First-principles data

- SrFe2Ni3 (P6/mmm): DFT-r2SCAN net moment 1.2 μB/atom
- Ti4Ir2O (Fd-3m): DFT-r2SCAN (remark: the magnetic order is undecided) net moment 0.1 μB/atom
- tetragonal ordered Cd₀.₂₅Zn₀.₇₅S (#121): DFT-r2SCAN net moment 0.0 μB/atom
- orthorhombic Co₂RhPt (#63): DFT-r2SCAN net moment 1.4 μB/atom
- monoclinic ErWO₄Cl (#12): DFT-r2SCAN (remark: 4f moments left out) net moment 0.0 μB/atom
- orthorhombic K₂Sc₁₂Ge₃PS₁₁ (#40): DFT-r2SCAN net moment 0.0 μB/atom
- Mn3Ge5 (P-4n2): DFT-r2SCAN net moment 0.0 μB/atom
- Pb15Zr16O45(TeO3) (C2): DFT-HSE06 net moment 0.0 μB/atom
- hexagonal Ni₂Si₃ (#194): DFT-r2SCAN net moment 0.0 μB/atom
- monoclinic BaPdPt₂ (#8): DFT-r2SCAN net moment 0.0 μB/atom
- tetragonal BaLa₂ZnSe₄S (#140): r2SCAN+rVV10 net moment 0.0 μB/atom
- monoclinic Ru₈CuAl (#10): DFT-r2SCAN net moment 0.0 μB/atom
- FeRh2Cu (Fm-3m): DFT-r2SCAN net moment 0.0 μB/atom
- SrCa3Ni13 (R3m): DFT-r2SCAN (remark: the magnetic order is undecided) net moment 0.3 μB/atom
- monoclinic Tb₂Sc₂SnSiO (#12): DFT-r2SCAN (remark: 4f moments left out; the magnetic order is undecided) net moment 0.2 μB/atom
- tetragonal Re₃Si (#86): DFT-r2SCAN net moment 0.0 μB/atom
- Cs3LaIrO6 (R-3c): DFT-PBEsol net moment 0.0 μB/atom
- Ni8RhGa (Cmmm): DFT-r2SCAN net moment 0.6 μB/atom
- Sc5As4Te (Immm): DFT-r2SCAN net moment 0.0 μB/atom
- monoclinic Co₂ZnGa₄Si (#3): r2SCAN+rVV10 net moment 0.0 μB/atom
- ZrMo7N8 (P3m1): DFT-r2SCAN net moment 0.0 μB/atom
- TlGa(SO4)2F2 (P21/c): r2SCAN+rVV10 net moment 0.0 μB/atom
- triclinic CaLa₇Bi₇TeO₃₂ (#1): DFT-r2SCAN net moment 0.0 μB/atom
- trigonal Rb₂TlPt₃Ir₃B₇N₇Te₁₂ (#143): r2SCAN+rVV10 net moment 0.0 μB/atom
- monoclinic Li₃₁MnO₈SeCl₁₅ (#8): DFT-r2SCAN net moment 0.0 μB/atom
- Ga16Sn7RuO40 (P1): r2SCANh (remark: the magnetic order is undecided) net moment 0.0 μB/atom
- orthorhombic ordered ScTe₀.₇₅Se₀.₂₅ (#65): DFT-r2SCAN net moment 0.0 μB/atom
- trigonal Zr₃C₂As₂ (#164): DFT-r2SCAN net moment 0.0 μB/atom
- orthorhombic Sr₂InMoO₅N (#36): DFT-r2SCAN net moment 0.0 μB/atom
- monoclinic BeReON₂H (#6): r2SCAN+rVV10 net moment 0.0 μB/atom
- orthorhombic Hf₅Si₄ (#62): DFT-r2SCAN net moment 0.0 μB/atom
- C15 HfW₂ (#227): DFT-PBEsol net moment 0.0 μB/atom